SrSbS4 (P-1, no. 2) (+1.5% (001) biaxial strain) was studied in MACE-MPA-0 (machine-learned potential), where its strain energy Es equals 0.867 meV/atom and its average in-plane normal stress (+ tensile, − compressive) equals 0.316 GPa. Within PET-OMat-S (machine-learned potential), Cr10WRe (P-1, no. 2) ((001) plane strained biaxially by +3%, remaining dimensions unchanged) is found to have a strain energy Es of 35.23 meV/atom and an average in-plane normal stress (+ tensile, − compressive) of 14.50 GPa. Within DFT-PBEsol, W3MoCu2Al10 (P4/mmm) (-1% biaxial strain in the (001) plane) is found to have a strain energy Es of 3.651 meV/atom and an average in-plane normal stress (+ tensile, − compressive) of -4.024 GPa. AlN (under +4.5% shear between [1-100] and [11-20]) was studied in DFT-r2SCAN, where its strain energy Es equals 8.880 meV/atom and its shear stress σs equals 6.073 GPa. Sn4SSe3 (C2/m, no. 12) (uniaxially strained by -2.4% along [001], zero transverse strain) was studied in MS0, where its strain energy Es equals 5.120 meV/atom and its applied uniaxial stress (σ > 0 for tension) equals -2.608 GPa. Within PET-MAD-S 1.6 (machine-learned potential), Sc6AsN5 (P31m, no. 157) (+1% (0001) biaxial strain) is found to have a strain energy Es of 0.949 meV/atom and an average in-plane normal stress (+ tensile, − compressive) of 0.954 GPa. Within MACE-MPA-0 (machine-learned potential), Sn5C4O (Immm, no. 71) (-1.5% (001) biaxial strain) is found to have a strain energy Es of 6.133 meV/atom and an average in-plane normal stress (+ tensile, − compressive) of -4.840 GPa. orthorhombic tridymite (SiO2) (C2221) (+2.4% biaxial strain in the (010) plane, other dimensions held) was studied in DFT-r2SCAN, where its strain energy Es equals 1.076 meV/atom and its average in-plane normal stress (+ tensile, − compressive) equals 0.864 GPa. Co4FePtNi12 (P-1) (+2% uniaxial strain along [100], other dimensions held) was studied in EAM (force field), where its strain energy Es equals 4.046 meV/atom and its applied uniaxial stress (σ > 0 for tension) equals 5.672 GPa. CaO ([110] axis strained uniaxially by -1.2%) was studied in TM, where its strain energy Es equals 1.468 meV/atom and its applied uniaxial stress (σ > 0 for tension) equals -2.441 GPa. Within MACE-MPA-0 (machine-learned potential), V (Im-3m) (+1.5% uniaxial strain along [111]) is found to have a strain energy Es of 0.205 meV/atom and an applied uniaxial stress (σ > 0 for tension) of 0.350 GPa. In3HgZn2Ba6 (Immm, no. 71) (under +6.75% shear between [010] and [100]) was studied in MACE-MPA-0 (machine-learned potential), where its strain energy Es equals 10.97 meV/atom and its shear stress σs equals 1.398 GPa. LuIrAl (P-62m) (-3.6% biaxial strain in the (0001) plane) was studied in r²SCAN+SOC (remark: doubtful), where its strain energy Es equals 10.62 meV/atom. W2Mo2S7Te (P3m1, no. 156) ([11-20] axis strained uniaxially by +1.6%) was studied in r²SCAN+D3(BJ), where its strain energy Es equals 3.011 meV/atom and its applied uniaxial stress (σ > 0 for tension) equals 3.268 GPa. Within PET-OMat-S (machine-learned potential), Pt2Fe2V (C2/m, no. 12) ([010] axis strained uniaxially by -2%) is found to have a strain energy Es of 1.410 meV/atom and an applied uniaxial stress (σ > 0 for tension) of -1.582 GPa. α′-InAg3 ([111] axis strained uniaxially by +3.6%) was studied in PET-OMat-S (machine-learned potential), where its strain energy Es equals 5.486 meV/atom and its applied uniaxial stress (σ > 0 for tension) equals 2.407 GPa. Nb6Co (I4/mmm, no. 139) ([001] axis strained uniaxially by +0.75%) was studied in PET-MAD-S 1.6 (machine-learned potential), where its strain energy Es equals 0.401 meV/atom and its applied uniaxial stress (σ > 0 for tension) equals 1.066 GPa. Within SevenNet-0 (machine-learned potential), perovskite LuLaO3 (-2.4% (100) biaxial strain) is found to have a strain energy Es of 12.13 meV/atom and an average in-plane normal stress (+ tensile, − compressive) of -5.582 GPa. Within GFN1-xTB (tight binding), ZrSe3 (P21/m) (+3% biaxial strain in the (001) plane) is found to have a strain energy Es of 13.52 meV/atom and an average in-plane normal stress (+ tensile, − compressive) of 3.093 GPa. Au2Mg2Ca3P4 (P-3m1, no. 164) (under +3.6% shear between [0001] and [1-100]) was studied in PET-OMAD-S (machine-learned potential), where its strain energy Es equals 3.118 meV/atom and its shear stress σs equals 1.334 GPa. Within PET-OMat-S (machine-learned potential), Zr6In2N (P4/mmm) (+1% uniaxial strain along [110]) is found to have a strain energy Es of 0.776 meV/atom and an applied uniaxial stress (σ > 0 for tension) of 1.173 GPa. Ti (R-3m, no. 166) ([1-100] axis strained uniaxially by +1.6%) was studied in GFN1-xTB (tight binding), where its strain energy Es equals 2.928 meV/atom and its applied uniaxial stress (σ > 0 for tension) equals 2.626 GPa. Pb2SnSi13 (P-42m, no. 111) ((001) plane strained biaxially by +2.4%, remaining dimensions unchanged) was studied in PET-MAD-S 1.6 (machine-learned potential), where its strain energy Es equals 13.10 meV/atom and its average in-plane normal stress (+ tensile, − compressive) equals 3.611 GPa. Within DFT-r2SCAN, Cu2HgSiO4 (Pmn21) (-2.25% uniaxial strain along [010]) is found to have a strain energy Es of 1.401 meV/atom and an applied uniaxial stress (σ > 0 for tension) of -1.599 GPa.